crystal  space group  case  theory  remark  result
Pt₄Co₃NiGa₄  P1̄  -  PBEsol  -  volume per atom 13 Å³/atom
TaTi5O12  C2/m  neutral Ti vacancy (site 1 of 3), 36-atom cell, from the pure elements  PBEsol  -  formation enthalpy 9.8 eV
Ag₂GeSSe₂ (0 1 0)  Cmc2₁  film thickness 10.7 Å  r2SCAN  -  surface energy 0.2 J/m^2
TiWCu (1 0 0)  P4/nmm  film thickness 4.7 Å  r2SCAN+D3(BJ)  -  N(E) within ~0.2 eV of E_F 0.865 states/eV per atom
Ca₄PdAu₂Ag  R3̄m  neutral Va_{Ag} defect, 32 atoms/cell  r2SCAN+D3(BJ)+SOC  -  N(E) within ~0.4 eV of E_F 0.547 states/eV per atom
Ca3Nb2O8  C2/m  -  r2SCAN  -  heat of formation -3.2 eV/atom
ScRhPtIn  I-4m2  (100) surface, 8.5 Å film  PBEsol  -  electron work function 4.1 eV
BaSi7P10  P1  Te substituting for P (site 3 of 10), 1 in 20  PBEsol+D3(BJ)  doubtful: it includes the strain energy of another functional's geometry  substitutional energy 1.1 eV
Ta2VO6  P42/mnm  Cl substituting for O (site 2 of 2), 1 in 24  r2SCAN  not the ground state  theoretical widest band gap in the vicinity of the Fermi level 0.354 eV; theoretical HOMO-LUMO energy gap ΔE_HL 0.354 eV
Co₅Pt₄  I4/mmm  -  MACE-MPA-0 (machine-learned potential)  -  heat of formation -0.1 eV/atom
HfGeN₂O (0 1 0)  Cc  film thickness 9.3 Å  r2SCAN  -  average nearest-neighbor distance ⟨d_NN⟩ 1.810 Å; film thickness (nucleus to nucleus) 8.825 Å; shortest interatomic distance 1.743 Å
NiTa2O6  P42/mnm  (100) surface, 7.1 Å film  HSE06  -  magnetic moment per atom 0.2 μ_B/atom